Simulation summary

crystal, space group, system, theory, remark, result
MnP-type NiSi, Pnma, "(001) surface, 8.5 Å film", DFT (r2SCAN), -, E_surf 2.11 J/m^2
MgO2Zn, P3m1, "(11-20)-oriented surface, t_film = 4.9 Å", DFT (LDA), doubtful: it includes the strain energy of another functional's geometry, E_surf 1.53 J/m^2
InGaSeTe, R3m, "sheet, 3 layers", PBE+D3(BJ), -, nearest-neighbor distance averaged over all atoms 2.638 Å; thickness between the outermost atoms 21.82 Å; avg. interlayer spacing 8.296 Å
Pt2Si3, P6_3/mmc, -, DFT-PBE, -, volume 16.2 A^3/atom